An O atom (neighbours Zn at 1.99 Å (which has 4 O), In at 2.11 Å (6 O), In at 2.12 Å (5 O); 3.23 Å from the defect) at an O vacancy (charge 0; the missing O was bonded to 3 In and 1 Zn; nearest metals In at 2.0 Å, In at 2.2 Å, In at 2.5 Å, Zn at 3.3 Å and In at 3.5 Å) in amorphous In-Zn-O with In:Zn = 5:1 (1 eV broadening, energies calibrated against the measured ZnO peak) was studied in r2SCAN with a full core hole (remark: not checked against measurements; a learned potential made the glass; it may ionize in a larger cell), where its O K-edge XAS peak cross-section (1st of 4 peaks) equals 1.15 Mb, its σ_abs at O K-edge peak 2 of 4 equals 0.67 Mb, its O K-edge NEXAFS cross section at the 3rd of 4 maxima equals 0.57 Mb and its maximum cross-section of the 4th of 4 peaks in the O K-edge absorption spectrum equals 0.46 Mb.
Within optB88-vdW//rev-vdW-DF2, the surface dissociation step HfHCl₂* + * → HfCl₂* + H* on Hf/N-terminated HfN(100) (remark: the same calculation in rev-vdW-DF2 missed its lab check) is found to have an E_a from the adsorbed reactant of 0.74 eV.
NH/Rh(211) with 9.4 NH nm⁻² preadsorbed (1.07 nm² surface supercell) was studied in rev-vdW-DF2, where its shortest N-Rh distance (adsorbate N, surface Rh) equals 1.94 angstrom and its r(N–H) within the adsorbate equals 1.04 angstrom.
Within rev-vdW-DF2, the band of the scissor of SiH2 bonded to two O (mixed with the Si-O stretch of O bonded to Ga and Si; one mode per cell) at the reacting site after the step O-SiH3* + H2O → O-SiH2(OH)* + H2 (earlier: SiH3(NiPr2) binds at O-H and loses NiPr2 as HNiPr2) on amorphous InGaZnO₄ with 6.9 OH/nm² (1.2 nm² supercell) (remark: not checked against measurements; one small patch, and a learned potential made the glass; the product may have lower forms) is found to have an out-of-plane IR intensity per cell of 6.8 km/mol.
(Na, Al)-codoped w-ZnO with Na on 25% and Al on 25% of cation sites (zero stress, one Zn₂₄Na₁₂Al₁₂O₄₈ special quasirandom structure (SQS), single-domain) was studied in HSE06 (remark: not checked against measurements), where its stiffness coefficient C11 equals 142 GPa, its stiffness coefficient C12 equals 68 GPa, its stiffness coefficient C13 equals 64 GPa, its stiffness coefficient C33 equals 144 GPa and its stiffness coefficient C44 equals 39 GPa.
Within r2SCAN, F at the Σ3 (112)[11̄0] twin (coherent, symmetric tilt) in bcc W (replacing W, 2.71 solute atoms per nm²) is found to have a minimum F-W distance of 2.11 angstrom, a Q_Bader of solute F of -0.79 e and an expansion normal to the boundary relative to the clean boundary of -0.06 angstrom.
V_{Sn} in tetragonal rutile SnO₂ (net magnetization 1 μB (q = -1), 2 μB (q = -2), metastable geometry for q = -1) was studied in HISS (remark: may be a broken-symmetry spin state; one charge is never the lowest (negative U); such values missed their lab check), where its vertical emission energy for radiative capture of an electron by the defect in charge state -1 equals 0.28 eV, its Franck-Condon photoionization energy for electron release from charge -2 equals 3.05 eV, its vertical emission energy for radiative hole capture at charge state -2 equals 1.00 eV and its vertical optical ionization energy, hole to the valence band, initial charge state -1 equals 3.77 eV.
the dissociation of adsorbed (CH₃)₃CNH₂ into adsorbed (CH₃)₃CNH and H on O-precovered Mo(110) (10.7 O atoms per nm²) (1.12 nm² surface supercell) was studied in r2SCAN+rVV10//rev-vdW-DF2 (remark: the same calculation in rev-vdW-DF2 missed its lab check on clean surfaces' barriers; the layer has a lower arrangement that the search missed; the barrier may be too high, as the path starts above the reactants' lowest state; the layer rearranges into a higher form than its reference, and a lower one may exist; any barrier to entering the layer is left out), where its E_TS − E(gas-phase reactant) equals -0.16 eV.
A Zn atom (bonded to 3 O; to 4 O without the defect; 2.06 Å from the defect) at an O vacancy (charge 0; the missing O was bonded to 1 In, 2 Ga and 1 Zn; nearest metals In at 1.6 Å, Ga at 2.0 Å, Zn at 2.1 Å, Ga at 2.2 Å and Zn at 3.6 Å) in In-Ga-Zn oxide (amorphous, 1:3:2 metal atomic ratio) was studied in r2SCAN (remark: such values missed their lab check; a learned potential made the glass), where its ⁶⁷Zn NMR quadrupolar coupling parameter C_Q equals 28.8 MHz and its EFG asymmetry parameter η equals 0.58.
tetragonal (P42/nmc) HfO2 with Tm on 6.25% of the cation sites and compensating vacancies on 1.56% of the O sites (stress-free, one quasi-random Hf30Tm2O63 cell) was studied in HSE06 on r2SCAN+rVV10 geometries (remark: not checked against measurements; 4f levels left out), where its calculated band gap E_g (counting any defect levels) equals 6.05 eV.
Within HSE06, C on N's site next to Ti on Al's site in wurtzite AlN in P63mc (charge +1, spin 1/2, about C3v symmetry, nucleus: Al with 3 N at 1.87 to 1.89 Å and 1 C at 1.98 Å, 1.98 Å from the atom with the most spin, mean of 3 alike) (remark: the isotropic part lacks core polarization) is found to have a smallest-magnitude principal value of the ²⁷Al hyperfine tensor of -15.9 MHz, a principal ²⁷Al hyperfine coupling of second-largest magnitude of -21.9 MHz and a largest-magnitude principal value of the ²⁷Al hyperfine tensor of -22.9 MHz.
A complex of a substitutional gold impurity and a vanadium interstitial in diamond cubic Si in Fd3̄m, cubic (N↑ − N↓ equivalent to 2 μB at q = 0 and 3 μB at q = -1) was studied in HSE06, where its ε(0/−1) − E_v equals 0.73 eV and its E_c − ε(0/−1) equals 0.41 eV.
Within HSE06+D3(BJ)//r2SCAN+rVV10, the Co_2 cluster on α-cristobalite SiO₂(101) (2.4 OSiMe3/nm², 2.4 OH/nm²) (minimum-energy configuration found, non-reacted with the surface) (remark: the same calculation in r2SCAN+rVV10 missed its lab check; an atom lies within the surface; rests on an intact structure that is metastable against reacting with the surface) is found to have a cohesive energy per atom of the adsorbed cluster, including its bonding to the surface, vs. free atoms (positive = bound) of 1.23 eV.
cobalt at the Σ5 [001](310) symmetrical tilt grain boundary in fcc iridium (replacing Ir, 1.07 solute atoms per nm²) was studied in LDA + Landauer transport (remark: the same calculation in r2SCAN missed its lab check on pure metals' clean boundaries; the solute hardly binds there; the solute's site lies off the boundary plane; what a magnetic solute adds depends strongly on the functional; the functionals differ on the solute's moment; may not be converged), where its solute-induced increase in specific grain boundary resistance equals 0.001 fΩ m², its resistance–area product (RA) equals 0.778 fΩ m², its 1 − T̄ (T̄ = mean electron transmission probability) equals 61.6 % and its Landauer conductance per unit area equals 0.7926 ×10¹⁵ S/m².
Within HSE06 (relaxed in HSE06), interstitial H in amorphous In-Ga-Sn oxide (In:Ga:Sn = 4:1:1) (155-atom sample no. 2, Fermi level at the conduction band minimum, against ½H2) (remark: a learned potential made the glass; not checked against measurements) is found to have a site-minimum formation energy, charge +1 of -1.43 eV and a formation energy E_f at the most favorable site for charge -1, with the -1 state restricted to the hydride of 0.72 eV.
Within PBE0-D3(BJ) on r2SCAN+rVV10 geometries, the reaction Si-O + NH3 → Si-NH2 + H-O of one molecule with one Si-O bond in amorphous-phase Zn₂SiO₄ (at one typical 1.61 Å bond of the attacked SiO4 unit, leaving O shared by 1 Si and 2 Zn, its other bonds at 108° and 143° to this one) (remark: a learned potential made the glass) is found to have a calculated zone-centre energy gap of the cell prior to the molecule's arrival of 4.85 eV and a calculated supercell band gap at Γ with the unreacted molecule nearby of 4.79 eV.
Within r2SCAN+rVV10, a free-standing HfO₂ slab (parent phase: polar orthorhombic Pca21, orientation: (111), cation layers: 6) (polar axis c, with 1 × (OH⁻ added on the positive face and H⁺ added on the negative face), doped with 1 Si for Hf per 45 Å² cell, dopants in the outermost cation layer at the polarization's positive face) (remark: not checked against measurements) is found to have a site-averaged silicon effective coordination number of 3.9, a mean Si–ligand bond length of 1.643 angstrom, an average Bader effective charge of Si of 3.20 e and an average change in bond vectors far from the dopants of 0.01 angstrom.
The Ba_{Hf}–Ba_{Hf} center in monoclinic HfO₂ (charge 0, on the O site with 3 Hf at 2.04 to 2.14 Å, atom: O with 1 O at 1.46 Å, 2 Hf at 2.04 to 2.64 Å and 2 Ba at 2.59 to 2.65 Å, part of the defect) was studied in r2SCAN, where its ground-state partial charge on oxygen from Bader analysis equals -0.75 e.
Within r2SCAN on HSE06 geometries, the Si_{Al}–Si_{Al} center in theta-Al₂O₃ in C2/m, monoclinic (charge +1, spin 1/2, on the Al site with 4 O at a mean 1.77 Å and the Al site with 4 O at a mean 1.77 Å, about Cs symmetry, nucleus: O with 1 Si at 1.67 Å and 2 Al at 1.92 Å, 1.67 Å from the atom with the most spin, mean of 2 alike) (remark: this charge is never the stable one; the sign means little, as η is near 1) is found to have a ¹⁷O C_Q of -3.78 MHz.
the aqueous cleavage of the Ge-O bond of Ge(GeH3)3-OGeH3 (a cluster model of germanium's native oxide) by F⁻ (3 extra explicit H2O, [etchant] = 1 M, associative pathway) was studied in ωB97M-V/SMD//B3LYP-D4 (remark: this method missed its lab check; no saddle was found, so a constrained structure stands in for it), where its relative Gibbs energy of TS1 (Ge-F formation, 25 °C, separated reactants taken as zero) equals 64.1 kJ/mol and its G(TS2) − G(separated reactants) for the Ge–O bond-breaking step at 25 °C equals 84.2 kJ/mol.
Within r2SCAN, an O atom (bonded to 3 Ga; 2.76 Å from the defect) at interstitial H (charge -1; as H on metal; nearest metals Zn at 1.6 Å, Zn at 1.7 Å, Ga at 3.3 Å, Zn at 3.4 Å and Zn at 3.5 Å) in amorphous Ga-Zn-O with Ga:Zn = 1:5 (remark: not checked against measurements; a learned potential made the glass; usually not the lowest form at this charge; includes a lasting rearrangement of the glass; without the cell's charged background, about 0.2 eV higher per unit of positive charge; with the core hole its sign may differ) is found to have a ΔE_B(O 1s, initial state) with respect to the pristine-film O average of 0.51 eV and an initial-state O 1s core-level binding energy shift relative to the same atom in the defect-free structure of 0.22 eV.
the gas-phase dissociative ionization e⁻ + Hf(SiH3)(NMe2)3 → Hf(SiH3)(NMe2)2⁺ + NMe2 + 2 e⁻ was studied in PBE0-D3(BJ)//ωB97X-D3(BJ) (remark: not checked against measurements), where its thermochemical threshold at 0 K equals 9.93 eV.
Within r2SCAN, In_{P} in zinc-blende InP (N↑ − N↓ equivalent to 1 μB at q = -1 and 0 μB at q = -2) (remark: one charge would lose its carrier to a band; such values missed their lab check) is found to have a structural relaxation energy of the q = -1 state from the atomic positions of the q = -2 state of 0.20 eV, a dimensionless Huang–Rhys coupling constant S for the defect relaxing in charge state -1 from its charge -2 geometry of 16, a ħΩ (charge -1, -1/-2 configuration coordinate) of 12 meV, a structural relaxation energy of the q = -2 state from the atomic positions of the q = -1 state of 0.21 eV, a dimensionless Huang–Rhys coupling constant S for the defect relaxing in charge state -2 from its charge -1 geometry of 16 and a ħΩ (charge -2, -1/-2 configuration coordinate) of 12 meV.
Os_{Si} in β-Si₃N₄ (charge -1, spin 1/2, about Cs symmetry, nucleus: N with 3 Si at 1.72 to 1.75 Å, 4.55 Å from the atom with the most spin, mean of 2 alike) was studied in r2SCAN on HSE06 geometries, where its quadrupolar coupling constant C_Q for nitrogen-14 equals -2.26 MHz and its spin density integrated over the atom's Voronoi cell equals 0.010 electrons.
Ga₂SSe₂ monolayer, α-In₂Se₃ structure, selenium-gallium-sulfur-gallium-selenium from the bottom (in a form with sixfold metals and the middle anion centred (AbCaB), on its own relaxed lattice) was studied in LDA (remark: not checked against measurements), where its relative energy with respect to the polar structure equals 423.63 meV per 5-atom cell.
gaseous Rh(CNMe) (name: (methyl isocyanide)rhodium) was studied in binary-encounter-Bethe (BEB) theory on G0W0 levels//ωB97X-D3(BJ) (remark: not checked against measurements), where its total ionization cross section at an incident electron energy of 50 eV equals 15.4 Å², its total ionization cross section at an incident electron energy of 70 eV equals 15.9 Å², its total ionization cross section at an incident electron energy of 100 eV equals 15.4 Å², its total ionization cross section at an incident electron energy of 200 eV equals 12.3 Å², its total ionization cross section at an incident electron energy of 500 eV equals 7.28 Å² and its total ionization cross section at an incident electron energy of 1000 eV equals 4.43 Å².
P substituting for B at the B core of a 90° Shockley partial in cubic BAs in F4̄3m, cubic (Burgers vector 1/6⟨112⟩, line along ⟨110⟩, glide plane (111), core structure: glide set, with the double-period reconstruction, one defect per 13.5 Å of line) was studied in HSE06 on r2SCAN geometries (remark: the same calculation in r2SCAN missed its lab check in Si; includes the potential of a charged line, which depends on the cell), where its dislocation binding energy for a Fermi level 0.13 eV above the valence band maximum, positive if attractive equals 2.44 eV and its dislocation binding energy for a Fermi level 0.98 eV above the valence band maximum, positive if attractive equals 2.44 eV.
scandium-doped TiO₂ anatase with interstitial lithium (1 Sc in place of Ti and 1 Li_int in 16 formula units) (lowest-energy configuration found, zero stress, space group Pmm2) was studied in r2SCAN+rVV10 (remark: not checked against measurements), where its average length of the bonds to scandium equals 2.056 angstrom, its ECN of Sc equals 5.8, its average length of the bonds to titanium equals 1.948 angstrom, its ECN of Ti equals 5.9, its average length of the bonds to lithium equals 1.922 angstrom and its ECN of Li equals 4.3.
The reaction Co* + 2 Cl* + 2 HCOOH(g) → Co(HCOO)2(g) + 2 HCl(g) at the added Co atom (originally bonded to 4 Cl) on CoCl₂(101̄4) + 1 CoCl₂ unit (surface unit cell of 1.49 nm²) was studied in rev-vdW-DF2//r2SCAN+rVV10 (remark: r2SCAN+rVV10 missed its lab check on which materials etch; its electronic state is in doubt), where its total reaction energy per atom removed equals 1.82 eV.
Within r2SCAN, the Mg_{Ga}–S_{O} center in beta-Ga₂O₃ in C2/m, monoclinic (ground-state structure at each charge state q) (remark: not checked against measurements) is found to have a relaxation volume (charge state +1, electron reservoir at the VBM) of 12.2 Å^3, a relaxation volume (charge state +1, electron reservoir at the CBM) of 19.4 Å^3, a slope of defect formation energy vs. (001) biaxial tensile strain, charge state +1, Fermi level at VBM of -134 meV/% and a strain derivative of the defect formation energy under uniaxial tension along [100], charge state +1, Fermi level at the VBM of 14 meV/%.
Within DD-PBE0 on HSE06 geometries, the Al_{Ti}–Y_{Ti} center in anatase TiO₂ in I4₁/amd, tetragonal (charge -1, spin 1/2, about Cs symmetry, nucleus: O with 1 Al at 1.89 Å and 2 Ti at 1.89 to 1.99 Å, 2.64 Å from the atom with the most spin, mean of 2 alike) (remark: this charge is never the stable one) is found to have a ¹⁷O A_iso of -8.70 MHz, an A_dip(¹⁷O) (A∥ = A_iso + 2A_dip) of -6.68 MHz, a ¹⁷O C_Q of -1.06 MHz and a spin density integrated over the atom's Voronoi cell of 0.038 electrons.
adsorbed IrCl on IrAl(110) (mixed Al/Ir termination, Al(CH₃) precoverage 6.8 nm⁻²) (1.02 nm² surface supercell) was studied in rev-vdW-DF2 (remark: this method missed its lab check on clean surfaces), where its formation energy (reference species: Ir(s), HCl(g), H₂(g)) equals -1.81 eV and its ΔE_ads relative to the clean surface (positive = weaker adsorption) equals -1.94 eV.